Simulation summary

The (110) surface plane of ordered RuGa₀.₅Al₀.₅ [Fm3̄m, No. 225] was studied in RPBE, where its RPBE adsorption energy of CO equals -1.91 eV.